First-principles data

compound; space group; theory; splitting of the top two valence bands [eV]
K7O2Br3; I4/mmm; r2SCAN+rVV10; 0.00
Ba2GeSi3O10; P21; r²SCAN; 0.00